{"formula": "4H-CSi", "case": "Niᵢ defect, 4H polytype, charge +1, spin 1/2, about Cs symmetry, nucleus: Si with 4 C at 1.85 to 2.06 Å and 1 Ni at 2.22 Å, 2.22 Å from the atom with the most spin, mean of 2 alike", "xc": "PBEsol on HSE06 geometries", "remark": "the isotropic part lacks core polarization", "isotropic ²⁹Si hyperfine coupling a [MHz]": 7.96, "axial ²⁹Si hyperfine coupling b (A∥ = a + 2b) [MHz]": -1.34}
{"formula": "diamond cubic Si", "sg": "Fd-3m", "case": "interstitial Ta, charge 0, spin 1/2, about C3v symmetry, nucleus: Si with 4 Si at 2.34 to 2.35 Å, 4.53 Å from the atom with the most spin, mean of 3 alike", "xc": "r2SCAN on HSE06 geometries", "remark": "sensitive to the k-mesh; the isotropic part lacks core polarization", "isotropic ²⁹Si hyperfine coupling a [MHz]": -17.1, "axial ²⁹Si hyperfine coupling b (A∥ = a + 2b) [MHz]": -0.51}
{"formula": "beta-N₄Si₃", "case": "Siᵢ defect, charge -3, spin 1/2, about C3h symmetry, nucleus: Si with 4 N at 1.81 to 1.94 Å and 1 Si at 2.34 Å, 2.34 Å from the atom with the most spin, mean of 3 alike", "xc": "PBEsol on HSE06 geometries", "remark": "the isotropic part lacks core polarization", "isotropic ²⁹Si hyperfine coupling a [MHz]": 25.9, "axial ²⁹Si hyperfine coupling b (A∥ = a + 2b) [MHz]": 1.07}